First-principles data

formula; space group; system; functional; remark; result
CaMnPb2; I-4m2; +2% biaxial strain in the (001) plane; PBE; -; "density of electronic states g(E) within roughly 0.2 eV on either side of the Fermi level 0.780 states/eV per atom; largest local magnetic moment (spin contribution) 3.733 μ_B; ΔE vs. the undeformed cell 3.955 meV atom⁻¹; direction-averaged in-plane stress σip (positive for tension) 1.046 GPa"
Ga3Ni2; P-3m1; -; LDA (VWN); -; density of electronic states g(E) within roughly 0.2 eV on either side of the Fermi level 0.303 states/eV per atom
TaWS4; P-6m2; on the lattice of TaWSe4; LDA+SOC; -; density of electronic states g(E) within roughly 0.2 eV on either side of the Fermi level 0.407 states/eV per atom
Pb3CdTe4; Pm-3m; biaxially strained by +2.4% in the (001) plane; PBE; doubtful: the k-mesh, or the interpolation on it, may be too coarse; density of electronic states g(E) within roughly 0.2 eV on either side of the Fermi level 0.102 states/eV per atom
C15 Cr2Nb; -; biaxially strained by +1.2% in the (001) plane; PBEsol; -; "density of electronic states g(E) within roughly 0.2 eV on either side of the Fermi level 1.083 states/eV per atom; ΔE vs. the undeformed cell 2.991 meV atom⁻¹; direction-averaged in-plane stress σip (positive for tension) 2.907 GPa"
NiLaBN; P4/nmm; biaxially strained by +0.8% in the (110) plane; PBEsol; -; "density of electronic states g(E) within roughly 0.2 eV on either side of the Fermi level 0.437 states/eV per atom; ΔE vs. the undeformed cell 1.371 meV atom⁻¹; direction-averaged in-plane stress σip (positive for tension) 2.304 GPa"
CoPtFe6; P4/mmm; biaxially strained by -3% in the (110) plane; MS2; -; "density of electronic states g(E) within roughly 0.2 eV on either side of the Fermi level 0.475 states/eV per atom; degree of spin polarisation around EF -34.16 %; largest local magnetic moment (spin contribution) 2.807 μ_B"
Ga2InSbAs2; P3m1; -; PBEsol; doubtful; density of electronic states g(E) within roughly 0.2 eV on either side of the Fermi level 0.031 states/eV per atom